Within DFT (PBEsol), 4H-zinc monosulfide (+1% uniaxial deformation along [0001]) is found to have an average lateral strain of -0.248 %. Ba2AgSbO6 in I4/m (+1.2% uniaxial deformation along [001]) was studied in HSE06 hybrid DFT, where its average lateral strain equals -0.300 %. Nb3Au2 in I4/mmm (+1.5% uniaxial deformation along [001]) was studied in r2SCAN meta-GGA, where its average lateral strain equals -0.493 %. Na5CuN2 in I4/mmm (+1% uniaxial deformation along [001]) was studied in r2SCAN meta-GGA, where its average lateral strain equals -0.135 %. lead monotelluride (PbTe) in P63/mmc (-1% uniaxial deformation along [0001]) was studied in HSE06 hybrid DFT, where its average lateral strain equals 0.399 %. Within r2SCAN meta-GGA, CrRuIrGa in R3m (-1% uniaxial deformation along [1-100]) is found to have an average lateral strain of 0.256 %. UNi2P2 in I4/mmm (+1.5% uniaxial strain along [110]) was studied in DFT (PBEsol), where its average lateral strain equals -0.499 %. Within HSE06 hybrid DFT, NaLi2AcP2 in P-3m1 (-0.8% uniaxial deformation along [0001]) is found to have an average lateral strain of 0.158 %.